First-principles data

Y₁₀Sn₃Sb₃ (space group P6̄2m, no. 189), (101̄1) slab, terminated by a half-occupied layer of YSn, with Y beneath by DFT (r2SCAN) => surface energy 1.1 J/m2